First-principles data

## the gas-phase ion-pair formation e⁻ + BEt2Cl → BEtCl⁺ + C2H5⁻ + e⁻
CCSD(T)//ωB97X-D3(BJ) results
remark: not checked against measurements
thermodynamic threshold energy at 0 K: 11.15 eV

## L10 PdZn [P4/mmm, tetragonal], J ∥ [100] on (001), single crystal, Fuchs-Sondheimer-type diffuse surfaces with p = 0
r²SCAN + a Boltzmann size-effect model results
remark: not checked against measurements; its bulk resistivity comes from a calculation that missed its lab check
resistivity at 295 K for a film thickness of 5 nm: 29.7 uOhm cm
resistivity at 295 K for a film thickness of 10 nm: 17.8 uOhm cm
resistivity at 295 K for a film thickness of 20 nm: 11.3 uOhm cm

## bare Mo(110), reaction MoCp2H2 → C10H11Mo* + H* (by C-H scission; MoCp2H2 = bis(cyclopentadienyl)dihydridomolybdenum) at a full inhibitor layer of butanethiol (bound by BuSH → C4H9S* + ½ H2; 5.9 per nm²), 1.54 nm² cell, gas at 10 Pa
transition-state theory on rev-vdW-DF2//r²SCAN+rVV10 results
remark: not checked against measurements; a structure isn't fully relaxed; from a constrained structure, not a true saddle; the final products' energy is unknown; the inhibitors move aside, over an unknown barrier; with estimated vibrations
base-10 logarithm of the per-site net rate in s⁻¹ at 150 °C, assuming no competing reactions: -56.5
base-10 logarithm of the per-site net rate in s⁻¹ at 250 °C, assuming no competing reactions: -46.0
base-10 logarithm of the per-site net rate in s⁻¹ at 350 °C, assuming no competing reactions: -38.8

## an isolated pair of neutral Rb and Sb atoms, lowest electronic state found, relative to the separate atoms
scalar-relativistic MP2 results
remark: not checked against measurements
interaction energy ΔE_int at 2.6 Å: 0.540 eV
interaction energy ΔE_int at 2.8 Å: -0.132 eV
interaction energy ΔE_int at 3 Å: -0.588 eV

## Ru–ring bond cleavage in adsorbed Ru(cyclo[CCHCHCHCHCH]) on Ru(0001), giving Ru* and cyclo[CCHCHCHCHCH]*
optB88-vdW//rev-vdW-DF2 results
remark: this method puts whole depositions too far uphill
energy change of the surface reaction, each species adsorbed on its own: 0.10 eV

## a fault with a vector of about [0.66 -0.34 0.19], which began as the Al-rich antiphase boundary on (1 1 1) with displacement vector 1/2[1 -1 1] in CsCl-type RhAl
PBEsol + Landauer transport results
remark: the same calculation in r2SCAN missed its lab check on pure metals' clean boundaries; it slid to another displacement vector as it relaxed; may not be converged
RA product: 2.19 fΩ m²
R̄: 48.6 %
Landauer conductance per unit area: 0.2216 ×10¹⁵ S/m²

## a-InGaZnO (In:Ga:Zn = 1:4:1), O atom (neighbours Ga at 1.82 Å (which has 4 O), Ga at 1.85 Å (4 O), Zn at 2.05 Å (5 O); 2.32 Å from the defect) at interstitial H (charge 0; as H on metal; nearest metals Zn at 1.7 Å, Ga at 2.1 Å, Ga at 2.6 Å, Ga at 2.7 Å and Ga at 3.1 Å)
r²SCAN results
remark: a learned potential made the glass; this form is never the stable one in HSE06
s-orbital spin population in the atom's PAW sphere: 0.005 electrons
p spin population ρp inside the atom's PAW sphere: 0.081 electrons

## initially bare amorphous InGaZnO4 slab with 6.0 O/nm² removed and 2 F added in place of each, reaction O(surface) + 2 HF(g) → 2 F(surface) + H2O(g), 1.16 nm² supercell
HSE06//r²SCAN+rVV10 results
remark: not checked against measurements; one patch of a glass that a learned potential made
mean ΔE_rxn from zero up to this coverage: -1.58 eV
interval-averaged reaction energy (coverage from 3.4/nm² to the current coverage): -1.34 eV

## AlCl3 adsorbed on Al-terminated θ-CuAl2(001)
RPBE//rev-vdW-DF2 results
remark: the same calculation in rev-vdW-DF2 missed its lab check on binding energies
harmonic-oscillator adsorption free energy at 10 Pa, 200 °C: 0.11 eV
harmonic-oscillator adsorption free energy at 10 Pa, 300 °C: 0.36 eV
harmonic-oscillator adsorption free energy at 10 Pa, 400 °C: 0.60 eV

## a-InGaZnO (In:Ga:Zn = 3:1:1), In atom (bonded to 6 O at 2.15 to 2.28 Å), defect-free quenched configuration #2
r²SCAN results
remark: such values missed their lab check, which had only other elements; a learned potential made the glass
indium-115 quadrupolar coupling C_Q: -104 MHz
quadrupole asymmetry parameter η: 0.69

## amorphous In-Ga-Zn oxide (In:Ga:Zn = 2:2:1), In atom (bonded to 6 O at 2.10 to 2.35 Å), defect-free, quenched sample 1
LAK on r²SCAN geometries results
remark: such values missed their lab check, which had only other elements; a learned potential made the glass; the sign means little, as η is near 1
indium-115 quadrupolar coupling C_Q: 132 MHz

## Ba-substituted perovskite SrTiO3 (3 Ba on Sr sites per 4 formula units), lowest arrangement found, (111) film at -2% biaxial strain, space group Pm, pseudocubic axes a ≤ b ≤ c, single domain at 0 K and fixed strain
r²SCAN+rVV10 with PBEsol's Born charges and ε∞ results
remark: this method missed its lab check; functionals disagree over twofold along one direction; functionals disagree on how polar it is; for one orientation of the dopants; the cell is polar, so this may be a frozen ferroelectric's response; omits the quantum motion that keeps real SrTiO3 non-polar
isotropic average of the static dielectric tensor: 90.6
static out-of-plane permittivity: 70.0
static dielectric tensor component εaa: 93.5
static dielectric tensor component εbb: 89.2
total (ionic + electronic) dielectric constant in the c direction: 89.2

## atomic Br surface species on the Si-terminated (110) face of Mo5Si3
RPBE//rev-vdW-DF2 results
remark: the same calculation in rev-vdW-DF2 missed its lab check
Ead (negative = bound): -2.90 eV
ΔEf [HBr(g)/H2(g) reference]: -1.30 eV

## amorphous HfO2 with 6.7 OH per 100 Å² of surface, reaction Ru(tmm)(CO)3 → Ru(tmm)(CO)2* + CO (Ru(tmm)(CO)3 = tricarbonyl(trimethylenemethane)ruthenium) at a full inhibitor layer of (dimethylamino)trimethylsilane (bound by SiMe3(NMe2) + H* → SiC3H9* + C2H7N; 2.5 per nm²), surface cell area 1.19 nm²
optB88-vdW//r²SCAN+rVV10 results
remark: not checked against measurements; one patch of a glass that a learned potential made; the separated products may be too high
ΔEr for non-interacting reactants going to non-interacting products: 1.63 eV

## amorphous In-Ga-Zn oxide (In:Ga:Zn = 1:3:2), Zn atom (bonded to 4 O and 1 H; to 5 O without the defect; 1.85 Å from the defect) at an O vacancy holding one H (charge -1; as H on metal; the missing O was bonded to 1 Ga and 3 Zn; nearest metals Ga at 1.6 Å, Zn at 1.6 Å, Ga at 2.0 Å, Ga at 3.2 Å and Ga at 3.3 Å)
HSE06 on r²SCAN geometries results
remark: such values missed their lab check; a learned potential made the glass; it may ionize in a larger cell; metals trap two of the electrons, and in HSE06 such forms are almost never as stable as charge +1
⁶⁷Zn quadrupole coupling C_Q (eQV_zz/h): -27.9 MHz

## amorphous InZnO_x (In/Zn = 1/3), Zn atom (bonded to 4 O; to 5 O without the defect; 2.59 Å from the defect) at interstitial H (charge +1; as a hydroxyl; nearest metals Zn at 2.5 Å, Zn at 2.5 Å, Zn at 2.6 Å, Zn at 2.6 Å and Zn at 2.6 Å)
r²SCAN results
remark: not checked against measurements; a learned potential made the glass; includes a lasting rearrangement of the glass; without the cell's charged background, about 0.2 eV higher per unit of positive charge; with the core hole its sign may differ
initial-state Zn 1s core-level shift (CLS) from the mean Zn binding energy in the defect-free film: -0.07 eV
change in the atom's initial-state Zn 1s binding energy on introducing the defect: 0.30 eV